{"compound": "m-zirconia", "system": "Tc_{Zr} center, charge +2, spin 1/2, about C1 symmetry, nucleus: Zr with 7 O at 2.04 to 2.27 Å, 3.44 Å from the atom with the most spin", "method": "HSE06", "Voronoi atomic spin population ρ [electrons]": 0.005, "atomic s spin population ρ_s (PAW sphere) [electrons]": 0.002, "l = 1 component of the spin population in the atom's PAW sphere [electrons]": 0.001, "integrated d spin density inside the atomic PAW sphere [electrons]": 0.003}